Within DFT (r2SCAN), ScAlO3 (P63mc) is found to have a magnetic moment of 0.00 μB per atom.
TiOsP (P-62m) was studied in r²SCAN+rVV10, where its magnetic moment equals 0.00 μB per atom.
Within r²SCAN+rVV10, Zn2AuInTe4 (Pc) is found to have a magnetic moment of 0.00 μB per atom.
Within r²SCAN+rVV10, Pt4Ge3Sb2Te3 (P-1) is found to have a magnetic moment of 0.00 μB per atom.
Ru2NbIn (P4/mmm) was studied in r²SCAN+rVV10, where its magnetic moment equals 0.00 μB per atom.
CdZn4O5 (I-4) was studied in DFT (r2SCAN), where its magnetic moment equals 0.00 μB per atom.
Within DFT (r2SCAN), FeCoNi6 (Fm-3m) is found to have a magnetic moment of 1.19 μB per atom.
LaTe (P-6m2) was studied in DFT (PBEsol), where its magnetic moment equals 0.26 μB per atom.
CdBe3Te4 (I-42m) was studied in DFT (r2SCAN), where its magnetic moment equals 0.00 μB per atom.
Within r²SCAN+rVV10, BaGeSe2 (P1) is found to have a magnetic moment of 0.00 μB per atom.
Ba4O3 (R-3m) was studied in r²SCAN+rVV10, where its magnetic moment equals 0.00 μB per atom.
Within DFT (r2SCAN), Ca6CBi2 (Fm-3m) is found to have a magnetic moment of 0.00 μB per atom.
Within r²SCAN+rVV10, Ag2SnTeS2 (Imm2) is found to have a magnetic moment of 0.00 μB per atom.
Within DFT (r2SCAN), ordered Ge0.5Si0.5Te (R3m) is found to have a magnetic moment of 0.00 μB per atom.
Within r²SCAN+rVV10, Ba2OTe (P4/nmm) is found to have a magnetic moment of 0.00 μB per atom.
BeInAsTe (P3m1) was studied in r²SCAN+rVV10, where its magnetic moment equals 0.00 μB per atom.
KNaLiAs (R3m) was studied in DFT (r2SCAN), where its magnetic moment equals 0.00 μB per atom.
ordered Ga0.75Al0.25P (P-43m) was studied in hybrid DFT (HSE06), where its magnetic moment equals 0.00 μB per atom.
Y4ZrRuRhN (I4mm) was studied in DFT (r2SCAN) (remark: the magnetic order is undecided), where its magnetic moment equals 0.00 μB per atom.
Within DFT (r2SCAN), BiTa7O19 (P-6c2) is found to have a magnetic moment of 0.00 μB per atom.
Within HSEsol, MgSeO4 (Cmcm) is found to have a magnetic moment of 0.00 μB per atom.
Sr3PdO4 (Pbam) was studied in DFT (r2SCAN), where its magnetic moment equals 0.00 μB per atom.
Within DFT (r2SCAN), Ni3In2Sb (P6/mmm) is found to have a magnetic moment of 0.00 μB per atom.
ZnTi6N4 (Cmcm) was studied in DFT (r2SCAN), where its magnetic moment equals 0.00 μB per atom.